formula; space group; case; functional; remark; result
Ga8Te5Se3; Pm; Pm order with 36% unlike pairs; r2SCAN+D3(BJ); -; hole mass (harmonic mean over directions) 0.278 m_e
monoclinic TaF3Br; C2/m, no. 12; -; HSE06+D3(BJ); -; energy of formation -2.61 eV/atom
tetragonal ZnLi2SiTe4; I-42m, no. 121; -; DFT-PBEsol; -; mean electron mass 0.23 m_e
Li2PdSe2; Cmc21; -; DFT-PBEsol; -; volume 18.0 Å³/atom
KC2N2I; C2/m; +2% uniaxial strain along [010], other dimensions held; mBEEF; -; theoretical smallest direct gap 5.387 eV
monoclinic AlTa3C4; C2/m, no. 12; -; DFT-r2SCAN; -; density of states within about 0.2 eV of the Fermi level 0.232 states/eV per atom
triclinic AlSe2; P-1, no. 2; -; HSE06+D3; -; bulk modulus 16 GPa
monoclinic CoSCl; C2/m, no. 12; -; r2SCAN+rVV10; -; energy of formation -0.75 eV/atom
tetragonal Ti2TaSn; P4_2/mmc, no. 131; +2% biaxial strain in the (001) plane; r2SCAN+SOC; -; volume 18.6 Å³/atom
C4H5BrClN3; P-1; at 1 GPa; HISS; -; theoretical band gap 3.71 eV
rhombohedral ScInS2; R3m, no. 160; at 1 GPa; DFT-HSE06; -; theoretical band gap 0.80 eV
monoclinic FeBi2F8; C2/m, no. 12; +1% biaxial strain in the (001) plane; PET-OMat-S (machine-learned potential); -; volume 15.3 Å³/atom
monoclinic Te2I; C2/m, no. 12; -; rev-vdW-DF2; without LO-TO splitting; top optical phonon 168 cm-1
orthorhombic HfIrCu; Cmcm, no. 63; -; OFR2; -; energy of formation -0.66 eV/atom
chalcopyrite CuBSe2; -; at 6 GPa; AM05; -; mean electron mass 0.41 m_e
Ag3Co5; Pmm2; -; MACE-MPA-0 (machine-learned potential); without LO-TO splitting; top optical phonon 224 cm-1
tetragonal Fe2CuCo2NiGa2; P-4m2, no. 115; -; vdW-DF-cx; -; "density of states within about 0.2 eV of the Fermi level 0.717 states/eV per atom; spin polarisation near the Fermi level -47.29 %; largest spin moment on one atom 2.568 μB"
cubic NaAu3HfTe4; P-43m, no. 215; -; r2SCANh; -; theoretical band gap 1.31 eV
hexagonal Ta4Ni3; P6/mmm, no. 191; -; MACE-MPA-0 (machine-learned potential); -; volume 14.9 Å³/atom
monoclinic Ru2NiCu5; C2/m, no. 12; at 20 GPa; DFT-PBEsol; -; volume 11.1 Å³/atom
orthorhombic Rb2PbSe2; Ibam, no. 72; -; DFT-PBEsol; -; volume 38.7 Å³/atom
trigonal InGa2NAs2; P3m1, no. 156; -; PET-OMat-S (machine-learned potential); without LO-TO splitting; top optical phonon 546 cm-1
orthorhombic LiCN; Pnma, no. 62; -; MN15-L; -; theoretical band gap 5.64 eV
Mg5Se4Te; I4/m; -; GLLB-SC; doubtful; mean electron mass 0.32 m_e